First-principles data

With r2SCAN+rVV10, we obtain for rhombohedral Cd₄Se₄SnTe (R3m, rhombohedral) (in the unit cell of SnGe₄Se₄Te) a N(E) within ~0.2 eV of EF of 0.131 states/eV per atom.
Calculations on orthorhombic B₄MoRu₂ (Immm, orthorhombic) (in the unit cell of MoFe₂B₄) with DFT-LDA yield a N(E) within ~0.2 eV of EF of 0.492 states/eV per atom.
With HSEsol, we obtain for LaC2 (Fm-3m) a N(E) within ~0.2 eV of EF of 0.698 states/eV per atom and an average vF of 6.531 10⁵ m/s.
Calculations on cubic Fe₅Hf (F-43m, cubic) with WC yield a N(E) within ~0.2 eV of EF of 0.966 states/eV per atom, an electron spin polarization in an energy window around EF of -26.77 % and a largest atomic spin magnetic moment of 2.726 μB.